Simulation summary

AlGaAg₂ [R3m, rhombohedral]; DFT (r2SCAN); 3p-projected electron count per Al site in the occupied bands 2.4; barycentre of the filled part of the Al 3p band referenced to the Fermi energy -4.18 eV
K2LiLuAs2 [Ibam]; r²SCAN+rVV10; E_form -1.0 eV atom⁻¹